DFT results

yttrium nickel iron oxide (Y2NiFeO6) [P21/c] by a test of r²SCAN+U's magnetic order (no splitting calculated) -> mean altermagnetic splitting in HSE06 0.000 eV
lithium copper oxide (Li2CuO2) [Immm] by a test of r²SCAN's magnetic order (no splitting calculated) -> mean altermagnetic splitting in HSE06 0.000 eV
barium gold ruthenium oxide (BaAuRuO5) [Cmcm] by a study of an altermagnet's splitting in HSE06 (with r²SCAN's k-mesh correction) -> mean altermagnetic splitting in HSE06 0.022 eV
Ba2La2Cu2ZnSiO10 [Aea2] by a study of an altermagnet's splitting in HSE06 (with r²SCAN's k-mesh correction) (remark: from a coarse k-mesh) -> mean altermagnetic splitting in HSE06 0.100 eV
NiFeReO6 [P42nm] by a test of r²SCAN+U's magnetic order (no splitting calculated) -> mean altermagnetic splitting in HSE06 0.000 eV
nickel chromium fluoride (Ni2CrF6) [P42/mnm] by a study of an altermagnet's splitting in HSE06 (with r²SCAN+U's k-mesh correction) -> mean altermagnetic splitting in HSE06 0.037 eV
FePdF6 [C2/m] by a test of r²SCAN+U's magnetic order (no splitting calculated) -> mean altermagnetic splitting in HSE06 0.000 eV
LaCrOSe2 [Pnma] by a test of r²SCAN's magnetic order (no splitting calculated) -> mean altermagnetic splitting in HSE06 0.000 eV
CuFeO5P [C2/c] by a study of an altermagnet's splitting in HSE06 (with PBEsol's k-mesh correction) -> mean altermagnetic splitting in HSE06 0.089 eV
Na2CuNiCl6 [P21/c] by a study of an altermagnet's splitting in HSE06 (with r²SCAN+rVV10's k-mesh correction) (remark: from a coarse k-mesh) -> mean altermagnetic splitting in HSE06 0.021 eV
NaHf2VF11 [C2/m] by a test of r²SCAN+U's magnetic order (no splitting calculated) -> mean altermagnetic splitting in HSE06 0.000 eV
vanadium fluoride (VF3) [Fd-3m] by a test of r²SCAN+U+rVV10's magnetic order (no splitting calculated) -> mean altermagnetic splitting in HSE06 0.000 eV
yttrium chromium oxide (YCrO3) [Pnma] by a study of an altermagnet's splitting in HSE06 (with r²SCAN's k-mesh correction) (remark: from a coarse k-mesh) -> mean altermagnetic splitting in HSE06 0.017 eV
thallium copper iron sulfide (TlCuFe2S4) [Fmm2] by a study of an altermagnet's splitting in HSE06 (with r²SCAN+rVV10's k-mesh correction) (remark: from a coarse k-mesh) -> mean altermagnetic splitting in HSE06 0.090 eV
zinc nickel manganese fluoride (ZnNiMnF6) [P42nm] by a test of r²SCAN+U's magnetic order (no splitting calculated) -> mean altermagnetic splitting in HSE06 0.000 eV
thallium iron chloride (Tl3FeCl5) [I422] by a study of an altermagnet's splitting in HSE06 (with r²SCAN+U+rVV10's k-mesh correction) -> mean altermagnetic splitting in HSE06 0.008 eV